Calculations on the Al(Li) defect in half-Heusler LiAlGe (Δμ at the growth limit of lowest defect ΔHf) with r2SCAN with HSE06 band edges (remark: further charges may be stable) yield a formation energy (EF = Eg/2) of 1.38 eV.

Calculations on F on S's site in CuInSeS (Cc) (in the growth that favours it most) with r2SCAN with HSE06 band edges yield a formation energy (EF = Eg/2) of 0.98 eV.

With r2SCAN with HSE06 band edges, we obtain for the Va(Bi) defect in orthorhombic perovskite bismuth indate (Pna2₁, no. 33) (Δμ at the growth limit of lowest defect ΔHf) a formation energy (EF = Eg/2) of 0.61 eV.

Calculations on the Liᵢ defect in 6H-silicon carbide (P6₃mc, no. 186) (Δμ at the growth limit of lowest defect ΔHf) with r2SCAN with HSE06 band edges yield a formation energy (EF = Eg/2) of 1.29 eV.